We ran DD-PBE0 on HSE06 geometries on the complex formed by a Cl dopant on a C site and a N dopant on a C site (Cl_C–N_C) in 4H-carborundum (4H polytype, charge -1, spin 1/2, on the hexagonal site of C and the hexagonal site of C, about C1 symmetry, nucleus: Si with 3 C at 1.83 to 1.84 Å and 1 Cl at 2.43 Å, with the most spin) and found that its net unpaired spin inside the atomic Voronoi polyhedron is 0.287 electrons.
We ran r²SCAN on HSE06 geometries on the complex formed by a Mg dopant on a Hf site and a Sc dopant on a Hf site (Mg_Hf–Sc_Hf) in baddeleyite-type hafnium(IV) oxide (charge 0, spin 1/2, about C1 symmetry, nucleus: Mg with 7 O at 2.00 to 2.44 Å, part of the defect, 2.44 Å from the atom with the most spin) and found that its net unpaired spin inside the atomic Voronoi polyhedron is 0.002 electrons.